Calculated properties

- Cd8S3Te5 in P3m1, +2% uniaxial strain along [0001]: PBEsol energy relative to the unstrained structure 1.937 meV per atom, tension-positive uniaxial stress 1.124 GPa
- Sr₂ZrPbO₆ in I4/m: PBEsol unit-cell edge length a 5.793 Å, unit-cell parameter c 8.418 Å, ρ 6.697 g/cm³, average nearest-neighbour interatomic distance 2.184 Å
- HfMo₅CN₅ in P3m1, (11-20) biaxial strain, ε = -3%: r²SCAN perpendicular strain ε⊥ along the (11-20) normal 2.469 %
- MoWO₆ in Amm2, (001) biaxial strain, ε = +0.8%: PBE energy relative to the unstrained structure 1.551 meV per atom, average in-plane stress (tensile positive) 2.158 GPa
- HfVS₄ in P-3m1, (0001) biaxial strain, ε = +2%: PBE+D3(BJ) (remark: doubtful) energy relative to the unstrained structure 7.516 meV per atom
- Ba₂ZrTiO₆ in Pmm2, (001)-plane biaxial strain: -3%, cell clamped out of plane: PBE (remark: doubtful) mh* (harmonic average over directions) 1.213 m_e
- CoPtAl₂ in Pmc2₁, using the CoNiAl₂ cell parameters: r²SCAN electronic DOS in a window of about ±0.2 eV centered on the Fermi energy 0.509 states/eV per atom
- CuAlSSe in Cc: PBEsol E_f -0.7 eV atom⁻¹